First-principles data

According to r²SCAN+rVV10, Ac2IrTe (space group R-3m) has a states at the Fermi level per eV per atom of its element (Ac 6d) of 0.71, a states at the Fermi level per eV per atom of its element (Ac 5f) of 0.10, a states at the Fermi level per eV per atom of its element (Ir 5d) of 0.082, a states at the Fermi level per eV per atom of its element (Te 5s) of 0.012 and a states at the Fermi level per eV per atom of its element (Te 5p) of 0.19.
According to r²SCAN, Mg8Au6Al (space group R-3) has a states at the Fermi level per eV per atom of its element (Au 5d) of 0.040 and a states at the Fermi level per eV per atom of its element (Al 3p) of 0.55.
At the r²SCAN level, Hf2IrGe2 (space group C2/m) shows a states at the Fermi level per eV per atom of its element (Hf 5d) of 0.66, a states at the Fermi level per eV per atom of its element (Ir 5d) of 0.42, a states at the Fermi level per eV per atom of its element (Ge 4s) of 0.014 and a states at the Fermi level per eV per atom of its element (Ge 4p) of 0.15.
At the r²SCAN level, Mg11Ni4Ga9 (space group Cmmm) shows a states at the Fermi level per eV per atom of its element (Ni 3d) of 0.46, a states at the Fermi level per eV per atom of its element (Ga 4s) of 0.082 and a states at the Fermi level per eV per atom of its element (Ga 4p) of 0.50.
At the r²SCAN level, Ti4W2Si3C3 (space group C2/c) shows a states at the Fermi level per eV per atom of its element (Ti 3d) of 0.74, a states at the Fermi level per eV per atom of its element (W 5d) of 0.77, a states at the Fermi level per eV per atom of its element (Si 3p) of 0.19 and a states at the Fermi level per eV per atom of its element (C 2p) of 0.069.
At the r²SCAN+rVV10 level, Zr2Te3 (space group C2/m) shows a states at the Fermi level per eV per atom of its element (Zr 4d) of 1.11, a states at the Fermi level per eV per atom of its element (Te 5s) of 0.006 and a states at the Fermi level per eV per atom of its element (Te 5p) of 0.12.
At the r²SCAN level, ordered Hf2In0.5Al0.5 (space group C2/m) shows a states at the Fermi level per eV per atom of its element (Hf 5d) of 0.52, a states at the Fermi level per eV per atom of its element (In 5s) of 0.020, a states at the Fermi level per eV per atom of its element (In 5p) of 0.21 and a states at the Fermi level per eV per atom of its element (Al 3p) of 0.24.
According to r²SCAN, Y2PdGa (space group Amm2) has a states at the Fermi level per eV per atom of its element (Y 4d) of 0.76, a states at the Fermi level per eV per atom of its element (Pd 4d) of 0.15, a states at the Fermi level per eV per atom of its element (Ga 4s) of 0.020 and a states at the Fermi level per eV per atom of its element (Ga 4p) of 0.71.